DFT results

formula  symmetry  method  result
MnO6Pt2  No. 58  r2SCAN+U  calculated density 9.71 g/cm^3; energy above the lowest-energy combination of other phases 11 meV atom⁻¹
Li3Al3SiTe4Se4  P2  r2SCAN+rVV10  calculated density 3.95 g/cm^3; energy above the lowest-energy combination of other phases 32 meV atom⁻¹; cohesive energy Ec 3.65 eV per atom
AlLuMgO4  No. 62  DFT (r2SCAN)  calculated density 6.98 g/cm^3; energy above the lowest-energy combination of other phases 77 meV atom⁻¹; cohesive energy Ec 6.36 eV per atom
Al14Mn12Tl3  No. 123  DFT (r2SCAN)  calculated density 5.89 g/cm^3; energy above the lowest-energy combination of other phases 49 meV atom⁻¹; cohesive energy Ec 3.52 eV per atom; N(EF) 0.39 per eV per atom